r2SCAN+U gives MgTi₄O₈ (F4̄3m, cubic) a G-modulus of 63.5 GPa, a Young's modulus of elasticity of 163 GPa, a Poisson's ratio ν of 0.29, a calculated density of 3.74 g/cc, a bulk modulus of elasticity of 127 GPa and a universal elastic anisotropy (A_U) of 0.34. r2SCAN+rVV10 gives HfZr₃S₈ (R3̄m, rhombohedral) a G-modulus of 19.7 GPa, a Young's modulus of elasticity of 50.0 GPa, a Poisson's ratio ν of 0.27, a calculated density of 4.21 g/cc, a bulk modulus of elasticity of 26.9 GPa and a universal elastic anisotropy (A_U) of 14. DFT (r2SCAN) predicts that MnFeSi₂ (P4/mmm, tetragonal) has a G-modulus of 118 GPa, a Young's modulus of elasticity of 306 GPa, a Poisson's ratio ν of 0.30, a calculated density of 6.67 g/cc, a bulk modulus of elasticity of 251 GPa and a universal elastic anisotropy (A_U) of 0.03. DFT (r2SCAN) gives PtScTaO₆ (P4₂nm, tetragonal) a G-modulus of 91.6 GPa, a Young's modulus of elasticity of 242 GPa, a Poisson's ratio ν of 0.32, a calculated density of 8.25 g/cc, a bulk modulus of elasticity of 225 GPa and a universal elastic anisotropy (A_U) of 2.2. DFT (r2SCAN) gives YbMnGe (Pnma) a G-modulus of 47.7 GPa, a Young's modulus of elasticity of 115 GPa, a Poisson's ratio ν of 0.21, a calculated density of 8.31 g/cc, a bulk modulus of elasticity of 65.8 GPa and a universal elastic anisotropy (A_U) of 0.43. DFT (r2SCAN) gives Sr2Ag2TeSeF2 (P4mm) a G-modulus of 26.0 GPa, a Young's modulus of elasticity of 67.4 GPa, a Poisson's ratio ν of 0.30, a calculated density of 6.15 g/cc, a bulk modulus of elasticity of 54.5 GPa and a universal elastic anisotropy (A_U) of 0.44. r2SCAN+rVV10 gives RbRe₃Br₁₀ (C2/m, monoclinic) a G-modulus of 6.5 GPa, a Young's modulus of elasticity of 17.3 GPa, a Poisson's ratio ν of 0.33, a calculated density of 5.89 g/cc, a bulk modulus of elasticity of 15.5 GPa and a universal elastic anisotropy (A_U) of 2.7. r2SCAN+rVV10 gives C₁₆H₁₂N₂O₈Zn (Fdd2, orthorhombic) a G-modulus of 7.7 GPa, a Young's modulus of elasticity of 20.9 GPa, a Poisson's ratio ν of 0.36, a calculated density of 1.87 g/cc, a bulk modulus of elasticity of 19.7 GPa and a universal elastic anisotropy (A_U) of 9.7.